| formula | system | theory | remark | silicon 2p3/2 ionisation energy referred to the adsorbate-free surface's vacuum level after calibration against a single measured line [eV] | ΔBE(Si 2p3/2) vs. the substrate peak [eV] |
|---|---|---|---|---|---|
| dried amorphous SiO2 surface with strained, exposed Si and a free OH density of 1.4 nm⁻² | surface Si atom (bonded to 3 O, and to Cl of the adsorbate; 1.5 Å below the adsorbate-free surface's top heavy atom) beside reacted ZrCl4 (split into Cl3Zr (on O) and Cl (on Si)), at a coverage of 0.69/nm² | PBEsol ΔSCF on r²SCAN+rVV10 geometries | its lab check passed, but had no case like this; one small patch, and a learned potential made the glass; the surface is metastable, as it has a lower form; other products may be lower | 108.92 | 0.34 |
| Si(100)-(2×1) with two H atoms per dimer, one at each end | surface Si atom (bonded to H and 2 Si, and to C of the adsorbate; 0.1 Å above the adsorbate-free surface's top heavy atom) beside reacted CF3COOH (inserted into a surface Si-Si bond), at a coverage of 0.85/nm² | PBEsol ΔSCF on r²SCAN+rVV10 geometries | other products may be lower | 104.52 | 0.53 |